DFT results

formula; space group; case; method; remark; a_iso(¹¹⁹Sn) [MHz]; anisotropic part (A∥ − a)/2 of the ¹¹⁹Sn hyperfine interaction [MHz]
rutile SnO2; P42/mnm; Cr on Sn's site, charge -1, spin 3/2, about D2h symmetry, nucleus: Sn with 6 O at 2.04 to 2.09 Å, 3.15 Å from the atom with the most spin, mean of 2 alike; hybrid DFT (HSE06); the isotropic part lacks core polarization; -109; -2.08